Calculated properties

isolated Cu adatom at an Sb-alloyed close-packed step edge on Cu(100) (Sb in alternate edge sites) / r2SCAN+rVV10 (remark: the adatom is metastable, as it's lower once it enters or rearranges the surface; the added element's arrangement is assumed) / nearest-neighbour distance to Cu at the foot of the step: 2.39 Å / q_Bader at the step foot: 0.03 e / Hirshfeld local magnetic moment magnitude at the bottom of the step: 0.00 μB